DFT results

Within r²SCAN with HSE06 band edges + a polaron self-interaction correction, titanium-site gadolinium in tetragonal BaTiO3 (P4mm) (remark: the perfect host is probably unstable at 0 K; the carriers may be the host's own; a charge may not be stable; the host's gap is unsure; the carriers probably lie mostly on the host's atoms; this method missed its lab check; 4f levels left out) is found to have a (+1/0) charge transition level above the VBM of 0.28 eV and a (+1/0) charge transition level below the CBM of 3.03 eV.